DFT results

AuCoF6, sheet by BEEF-vdW → highest spin magnetic moment among all atomic sites 2.988 Bohr magnetons
Co<sub>5</sub>Si (P4/mmm) by DFT (r2SCAN) → formation enthalpy -0.13 eV/atom
Zr3CoSi2 (Pnma), (100) surface, 10.5 Å film by hybrid DFT (HSE06) → work function φ 3.98 eV
B1 UAs, neutral arsenic vacancy, 32-atom cell, As-rich by MACE-MPA-0 (machine-learned potential) → E<sub>f</sub> 4.03 eV
Mg<sub>2</sub>Pd<sub>3</sub>Bi (C2/m) by MACE-MPA-0 (machine-learned potential) → average volume per atom 17.8 Å³ per atom
SnGe2Si3N8 (Cc) by DFT (r2SCAN) → formation enthalpy -0.62 eV/atom
BaTiBi<sub>3</sub> (P6<sub>3</sub>/mmc) by DFT (r2SCAN) → electronic DOS in a window of about ±0.2 eV centered on the Fermi energy 0.521 states/eV per atom
KO (Cmce), (110) surface, 7.2 Å film by DFT-PBEsol → CBM depth below vacuum 0.94 eV